Crystal & Method & 298 K reaction enthalpy [kJ/mol] \\
\hline
the gas-phase protolysis SiH3N(CH3)2 + HBr → SiH3Br + HN(CH3)2 & PW6B95-D3(BJ)//ωB97X-D3(BJ) & -39.4 \\